Simulation summary

Calculations on ScBr3 + N2H4 → Sc(NH2NH)Br2 + HBr (gas-phase protonolysis) with ωB97X-D3(BJ) yield a reaction entropy at 298 K and 1 bar of -6.0 J/(mol K) and a zero-point contribution to the reaction enthalpy of -13.7 kJ/mol.

With HSE06 on r2SCAN+rVV10 geometries, we obtain for layered hexagonal phase of Al0.83Sc0.17N with a lutetium cation fraction of 16.7%, constrained to stay flat (zero pressure, one Al32Sc8Lu8N48 SQS) (remark: not checked against measurements) an energy relative to the wurtzite phase of 126.5 meV per formula unit.

With r2SCAN on r2SCAN+rVV10 geometries, we obtain for the reaction Si-O + NH3 → Si-NH2 + H-O of one molecule with one Si-O bond in Si36O75H6 model of amorphous SiO2 with a 1:6 OH-to-Si ratio (one representative site, d(Si–O) = 1.62 Å, ∠Si–O–Si = 137°, attacked Si bound to 4 O, leaving O to 2 Si) (remark: not checked against measurements; the glass is a bond-switching model) an energy of the molecule beside the bond before it reacts (relative to the free gas and the empty glass) of 0.04 eV.

With HISS, we obtain for H_i in a-In-Ga-Zn-O (In:Ga:Zn = 3:1:1) (remark: a learned potential made the glass; the activation energy is too high, to judge by measurements) a standard deviation over samples of the long-range migration barrier from the deepest site (charge +1) of 0.17 eV.